Compound  Space group  System  Functional  Remark  Result
TiOS  F-43m  -  r2SCAN meta-GGA  -  calculated bandgap energy 0.4 eV
trigonal Bi$_7$AsS$_4$  P3m1  -  WC  -  density of states within about 0.4 eV of the Fermi energy 0.345 states/eV per atom
orthorhombic VWN$_2$  Pmm2  -  r2SCAN meta-GGA  -  density of states within about 0.2 eV of the Fermi energy 0.478 states/eV per atom; mean Fermi velocity ⟨v$_F$⟩ 3.990 10⁵ m/s
CoCrS$_2$Br$_2$  -  2D sheet  GGA-PBEsol  -  magnetic moment per atom 0.5 μB per atom
hexagonal Ge2Sb2Te5  P-3m1  -  DFT-LDA  -  mean atomic volume 28 A^3/atom
monoclinic InAlO$_3$  C2/m  -  WC  -  CBM effective mass 0.28 mₑ
AlCu  P4/mmm  +1% biaxial strain in the (110) plane  PET-OMAD-S (machine-learned potential)  doubtful: it relaxed to a cell whose proportions differ from the given one's by over 8%  strain energy per atom 1.769 meV per atom; average in-plane stress (tensile positive) 2.222 GPa
rhombohedral LiHNb$_2$O$_6$  R3  -  GGA-PBE  doubtful  CBM effective mass 1.78 mₑ